Calculated properties

Ti₆FeCo intermetallic (C2/m) | RPA@r2SCAN | energy relative to the composition-weighted average of Ti₃Fe and Ti₃Co in their Immm forms: 3.543 meV/atom